crystal; symmetry; system; theory; remark; result
orthorhombic RbAuS; Cmcm, No. 63; lattice parameters set to CsAuS values; r²SCAN; -; "⟨dNN⟩ 2.718 angstrom; mean bond length between the Rb site and its 13 nearest neighbours 3.849 angstrom"
hexagonal ScHf2B6; P6/mmm, No. 191; -; PET-OMAD-S (machine-learned potential); -; enthalpy of formation -1.02 eV per atom
tetragonal BaSiN2; I-42d, No. 122; -; GGA-PBEsol; -; total (electronic + ionic) dielectric constant 24.5
Sc2MnAgC; P4/mmm; +1.5% uniaxial strain along [001]; r2SCAN+rVV10; -; "density of states within about 0.4 eV of the Fermi energy 0.481 states/eV per atom; maximum spin magnetic moment on a single atom 3.170 μ_B"
rhombohedral SrAg2PbCl6; R-3, No. 148; at p = 4.5 GPa; r²SCAN; -; "a 6.650 angstrom; c 19.63 angstrom; mass density 4.793 g/cm³; ⟨dNN⟩ 2.695 angstrom; shortest Cl–X distance (X in the first shell) 2.666 angstrom; maximum distance from Cl to its first-shell neighbors 2.815 angstrom"
orthorhombic Ti2W2C3; Imm2, No. 44; -; r²SCAN; -; room-temperature resistivity 42.5 micro-ohm cm
monoclinic Li2PbGeSeS3; Cm, No. 8; -; rSCAN; -; calculated VBM–CBM gap 2.30 eV
tetragonal Mg2ZrPd; P4/mmm, No. 123; -; LDA; -; cell volume per atom 17.9 Å³ per atom
trigonal RbInSbH; P3m1, No. 156; -; GGA-PBEsol; -; calculated minimum direct band gap 0.687 eV
tetragonal W3IrPt2; P4/mmm, No. 123; lattice parameters set to Nb3IrPt2 values; r²SCAN; -; c-axis resistivity–mean free path product 23.76 10⁻¹⁶ Ω m²
orthorhombic Ti3WN2; Imma, No. 74; -; MACE-MPA-0 (machine-learned potential); without LO-TO splitting; maximum zone-center phonon frequency (no LO-TO splitting) 554 cm⁻¹
epsilon-Co3N; -; +1.5% uniaxial strain parallel to [0001]; rMGGAC; -; "density of states within about 0.2 eV of the Fermi energy 0.855 states/eV per atom; spin polarisation near the Fermi level -72.87 %; maximum spin magnetic moment on a single atom 1.390 μ_B"
trigonal MgBe5S2Te4; P3m1, No. 156; -1.5% uniaxial strain parallel to [0001]; GGA-PBEsol; -; calculated minimum direct band gap 0.982 eV
orthorhombic ordered BaCdZn0.5Hg0.5Au2; C222, No. 21; -; GGA-PBEsol; -; lowest ω_opt(Γ) (< 0 if imaginary) 23.84 cm⁻¹
rhombohedral Cd4Zn3S6Se; R3m, No. 160; -; SevenNet-l3i5 (machine-learned potential); -; enthalpy of formation -0.68 eV per atom
trigonal ordered InP0.5As0.375Sb0.125; P3m1, No. 156; -; GGA-PBEsol; -; incompressibility 58 GPa
tetragonal MoRu4Al3; P4/mmm, No. 123; -; PET-OMat-S (machine-learned potential); -; enthalpy of formation -0.55 eV per atom
Ca3NBi; P63/mmc; on the lattice of Ca3NSb; r²SCAN; without LO-TO splitting; maximum zone-center phonon frequency (no LO-TO splitting) 615 cm⁻¹
orthorhombic Al6PAs4Sb; Pmm2, No. 25; -; LDA; -; calculated minimum direct band gap 0.975 eV
Ba2CuNiO4; C2/m; -1% biaxial strain in the (001) plane; r²SCAN; -; lowest ω_opt(Γ) (< 0 if imaginary) 49.39 cm⁻¹
tetragonal InPb; P4/mmm, No. 123; -; r²SCAN; without LO-TO splitting; maximum zone-center phonon frequency (no LO-TO splitting) 88 cm⁻¹
Bi3Tl3Se2STe3; Cm; -; GGA-PBEsol; -; cell volume per atom 30.8 Å³ per atom
rhombohedral ordered In0.25Ga0.75P; R3m, No. 160; -; r²SCAN; -; enthalpy of formation -0.46 eV per atom
BaPt2Ga2; I4/mmm; -; HSE06; -; density of states within about 0.2 eV of the Fermi energy 0.445 states/eV per atom
CaYPtGa; Amm2; -; GGA-PBEsol; -; incompressibility 67 GPa
tetragonal Au2CuSbS4; I-42m, No. 121; -; r²SCAN; -; cell volume per atom 22.1 Å³ per atom
tetragonal BaCoNiP2; I-4m2, No. 119; -; PBEsol+DMFT; -; "largest paramagnetic-state d-shell local moment at long times 0.305 μ_B; maximum equal-time d-shell moment 1.437 μ_B; ratio of the quasiparticle effective mass to the band mass 1.318"
PdPbF6; R-3; +2% biaxial strain in the (0001) plane; HSE06; doubtful: it relaxed to a cell whose proportions differ from the given one's by over 8%; calculated VBM–CBM gap 3.59 eV
rhombohedral AuCrO2; R-3m, No. 166; lattice parameters set to AuNiO2 values; r²SCAN; -; net magnetic moment μ 0.75 μ_B/atom
Tl2AlH5; P4/mmm; -; PET-OMAD-S (machine-learned potential); -; cell volume per atom 14.7 Å³ per atom
orthorhombic In3AsSb2; Pmm2, No. 25; -; r²SCAN; -; calculated VBM–CBM gap 0.00 eV
rhombohedral ordered PtS1.75Te0.25; R3m, No. 160; -; GGA-PBEsol; -; cell volume per atom 21.5 Å³ per atom